{"compound": "In2Ga3AlN6", "space_group": "No. 8", "system": "+1.5% biaxial (100) strain at constant perpendicular cell length", "method": "GFN1-xTB (tight binding)", "energy relative to the unstrained cell [meV/atom]": 4.024, "mean in-plane stress, positive in tension [GPa]": 2.935}